| formula | symmetry | system | method | result |
|---|---|---|---|---|
| ScPS₄ | P1̄, no. 2 | - | GLLB-SC | computed smallest direct gap 3.321 eV |
| ScIrCoGe | F-43m | on the lattice of ScIrCoSn | PBEsol | elastic-constant Debye temperature TD 253.9 K |
| BiSbTe | Pnma, no. 62 | same cell size and shape as BiAsTe | HSE06 | computed energy band gap 0.00 eV |
| InCoFe₁₄ | Cmmm, no. 65 | - | PBEsol | net spin moment 2.12 μ_B/atom |